First-principles data

- Ni$_{6}$Pt$_{12}$Cu [R-3]: r2SCAN ⟨V$_{Bader}$⟩(Ni) 10.1 Å3, ⟨V$_{Bader}$⟩(Pt) 16.1 Å3, ⟨V$_{Bader}$⟩(Cu) 9.9 Å3
- Ni$_{4}$CuZn$_{5}$ [P4/mmm]: r2SCAN ⟨V$_{Bader}$⟩(Ni) 12.0 Å3, ⟨V$_{Bader}$⟩(Cu) 12.6 Å3, ⟨V$_{Bader}$⟩(Zn) 11.4 Å3
- PdPtZn [I4mm]: r2SCAN ⟨V$_{Bader}$⟩(Pd) 15.4 Å3, ⟨V$_{Bader}$⟩(Pt) 17.5 Å3, ⟨V$_{Bader}$⟩(Zn) 10.2 Å3
- BiAuSeS [R3m]: r2SCAN+rVV10 ⟨V$_{Bader}$⟩(Bi) 23.2 Å3, ⟨V$_{Bader}$⟩(Au) 36.2 Å3, ⟨V$_{Bader}$⟩(Se) 31.7 Å3, ⟨V$_{Bader}$⟩(S) 28.0 Å3
- Li$_{4}$ZnMnO$_{6}$ [C2]: r2SCAN+U ⟨V$_{Bader}$⟩(Li) 2.9 Å3, ⟨V$_{Bader}$⟩(Zn) 7.4 Å3, ⟨V$_{Bader}$⟩(Mn) 6.5 Å3, ⟨V$_{Bader}$⟩(O) 12.8 Å3
- MgVSiO$_{5}$ [Cc]: r2SCAN+U ⟨V$_{Bader}$⟩(Mg) 5.2 Å3, ⟨V$_{Bader}$⟩(V) 6.9 Å3, ⟨V$_{Bader}$⟩(Si) 2.8 Å3, ⟨V$_{Bader}$⟩(O) 13.6 Å3
- CoZnSn [P2$_{1}$/m]: r2SCAN ⟨V$_{Bader}$⟩(Co) 13.3 Å3, ⟨V$_{Bader}$⟩(Zn) 14.4 Å3, ⟨V$_{Bader}$⟩(Sn) 22.2 Å3
- SrGeSe$_{2}$ [Pmc2$_{1}$]: r2SCAN+rVV10 ⟨V$_{Bader}$⟩(Sr) 18.4 Å3, ⟨V$_{Bader}$⟩(Ge) 21.1 Å3, ⟨V$_{Bader}$⟩(Se) 31.9 Å3